{"compound": "tetragonal Ti6ZnSn", "space_group": "#123", "method": "DFT (LDA)", "remark": "doubtful: it includes the strain energy of another functional's geometry", "energy of mixing ΔE_mix (reference states: Ti3Sn and Ti3Zn, both in space group Pm-3m) [meV per atom]": -8.161}